| formula | symmetry | functional | result |
|---|---|---|---|
| Al$_2$Ag$_6$La | P4/mmm | HSE06 | density of electronic states g(E) within roughly 0.4 eV on either side of the Fermi level 0.360 states/eV per atom |
| Cu$_3$Co | P-6m2 | r2SCAN | incompressibility 170 GPa |